Computed values

Nb2CrO6 [#15] | r²SCAN+U shifted to the HSE06 gap | n(589 nm) at 27° from c: 2.27 | refractive index along the b axis at 589 nm: 2.31 | 589 nm refractive index along an indicatrix axis inclined at 37° to a: 2.53
NbIrSr2O6 [#12] | r²SCAN shifted to the HSE06 gap | refractive index along the b axis at 589 nm: 2.53 | n(589 nm) nearly ⊥ bc: 2.53 | n(589 nm) at 3° from c: 2.55